Compound, Symmetry, Functional, Result
BaMnO7P2, P2_1/c, r2SCAN+U, 2p-projected electron count per O site in the occupied bands 5.1; DOS-weighted average of E − E_VBM over occupied O 2p states -3.81 eV
henmilite (B2Ca2CuH12O12), P-1, r2SCAN+U, 3d-projected electron count per Cu site in the occupied bands 9.2; DOS-weighted average of E − E_VBM over occupied Cu 3d states -3.28 eV; 1s-projected electron count per H site in the occupied bands 0.3; DOS-weighted average of E − E_VBM over occupied H 1s states -6.84 eV; 2p-projected electron count per B site in the occupied bands 1.1; DOS-weighted average of E − E_VBM over occupied B 2p states -6.57 eV
Ba2Cr7O14, R-3m, r2SCAN+U, 5p-projected electron count per Ba site in the occupied bands 5.9; occupied Ba 5p band centre relative to EF -11.97 eV; 3d-projected electron count per Cr site in the occupied bands 4.0; occupied Cr 3d band centre relative to EF -3.28 eV; 2p-projected electron count per O site in the occupied bands 5.0; occupied O 2p band centre relative to EF -4.09 eV
LaScO3 (lanthanum scandate), P6_3/mmc, r2SCAN, 5d-projected electron count per La site in the occupied bands 1.1; DOS-weighted average of E − E_VBM over occupied La 5d states -2.08 eV; 4f-projected electron count per La site in the occupied bands 0.2; DOS-weighted average of E − E_VBM over occupied La 4f states -0.98 eV; 3d-projected electron count per Sc site in the occupied bands 1.2; DOS-weighted average of E − E_VBM over occupied Sc 3d states -2.09 eV
Rh6Si4U, P-6m2, r2SCAN, 3p-projected electron count per Si site in the occupied bands 2.6; occupied Si 3p band centre relative to EF -4.52 eV
MnI2·2H2O, C2/m, r2SCAN+U+rVV10, 5p-projected electron count per I site in the occupied bands 5.6; DOS-weighted average of E − E_VBM over occupied I 5p states -1.60 eV
Cs2(C6HO4Cl2)2(C6H2O4Cl2)·6H2O, P-1, r2SCAN+rVV10, 2p-projected electron count per O site in the occupied bands 4.7; DOS-weighted average of E − E_VBM over occupied O 2p states -4.46 eV; 3p-projected electron count per Cl site in the occupied bands 5.0; DOS-weighted average of E − E_VBM over occupied Cl 3p states -3.62 eV
Li4NiO6Ru, C2, r2SCAN+U, 3d-projected electron count per Ni site in the occupied bands 8.1; DOS-weighted average of E − E_VBM over occupied Ni 3d states -3.39 eV; 4d-projected electron count per Ru site in the occupied bands 5.6; DOS-weighted average of E − E_VBM over occupied Ru 4d states -4.27 eV; 2p-projected electron count per O site in the occupied bands 5.1; DOS-weighted average of E − E_VBM over occupied O 2p states -2.98 eV
LiUO2(PO4)·4H2O, P4/n, r2SCAN+rVV10, 6d-projected electron count per U site in the occupied bands 1.7; DOS-weighted average of E − E_VBM over occupied U 6d states -3.09 eV; 5f-projected electron count per U site in the occupied bands 2.6; DOS-weighted average of E − E_VBM over occupied U 5f states -1.34 eV; 1s-projected electron count per H site in the occupied bands 0.4; DOS-weighted average of E − E_VBM over occupied H 1s states -6.25 eV
CuPdTe2, C2/m, r2SCAN, 5p-projected electron count per Te site in the occupied bands 4.3; occupied Te 5p band centre relative to EF -3.37 eV
C13H13ClN2O, P-1, r2SCAN+rVV10, 2p-projected electron count per N site in the occupied bands 3.8; DOS-weighted average of E − E_VBM over occupied N 2p states -6.29 eV; 3p-projected electron count per Cl site in the occupied bands 5.7; DOS-weighted average of E − E_VBM over occupied Cl 3p states -1.50 eV
BrF2GaO6Pb2Se2, P2_1, r2SCAN, 4p-projected electron count per Ga site in the occupied bands 0.7; DOS-weighted average of E − E_VBM over occupied Ga 4p states -5.14 eV; 4p-projected electron count per Se site in the occupied bands 2.1; DOS-weighted average of E − E_VBM over occupied Se 4p states -5.03 eV; 4p-projected electron count per Br site in the occupied bands 5.4; DOS-weighted average of E − E_VBM over occupied Br 4p states -1.30 eV
CuNiO12V4, C2, r2SCAN+U, 2p-projected electron count per O site in the occupied bands 4.8; DOS-weighted average of E − E_VBM over occupied O 2p states -2.57 eV
Sc6FeS2, P-62m, r2SCAN, 3d-projected electron count per Sc site in the occupied bands 2.0; occupied Sc 3d band centre relative to EF -1.57 eV; 3d-projected electron count per Fe site in the occupied bands 6.9; occupied Fe 3d band centre relative to EF -2.36 eV; 3p-projected electron count per S site in the occupied bands 4.8; occupied S 3p band centre relative to EF -5.42 eV
AlIn3Mg4, P4/mmm, r2SCAN, 5s-projected electron count per In site in the occupied bands 1.5; occupied In 5s band centre relative to EF -5.36 eV; 5p-projected electron count per In site in the occupied bands 2.7; occupied In 5p band centre relative to EF -3.04 eV; 3p-projected electron count per Al site in the occupied bands 2.8; occupied Al 3p band centre relative to EF -3.02 eV
LaO2Rb, R-3m, r2SCAN, 4p-projected electron count per Rb site in the occupied bands 5.9; DOS-weighted average of E − E_VBM over occupied Rb 4p states -10.05 eV; 5d-projected electron count per La site in the occupied bands 1.2; DOS-weighted average of E − E_VBM over occupied La 5d states -1.33 eV; 4f-projected electron count per La site in the occupied bands 0.2; DOS-weighted average of E − E_VBM over occupied La 4f states -0.51 eV